Computed values

Task: estimate the DFT (r2SCAN) result for CdBa2Ge2O7 (P-421m).
Answer: ΔHf -2.33 eV atom⁻¹

Q: What does rev-vdW-DF2 give for W2Ti2STe7 (P3m1)?
A: The ΔHf is -0.37 eV atom⁻¹.

Task: estimate the PET-MAD-S 1.6 (machine-learned potential) result for Ga2CuPtSr (P4/nmm).
Answer: ΔHf -0.66 eV atom⁻¹

Task: estimate the PET-OMat-S (machine-learned potential) result for CrNb2AlC3 (R3m).
Answer: ΔHf -0.21 eV atom⁻¹

Q: What does rev-vdW-DF2 give for MoVPtTe6 (Cm)?
A: The ΔHf is -0.30 eV atom⁻¹.

Task: estimate the DFT-PBEsol result for MnZnSc4Se8 (F-43m).
Answer: ΔHf -1.35 eV atom⁻¹

Q: What does DFT (r2SCAN) give for V2PbSrO8 (P-3)?
A: The ΔHf is -2.34 eV atom⁻¹.

Task: estimate the r2SCAN+D3(BJ) result for Ga3B3As4Bi2 (P3m1) (remark: doubtful: it includes the strain energy of another functional's geometry).
Answer: ΔHf 0.11 eV atom⁻¹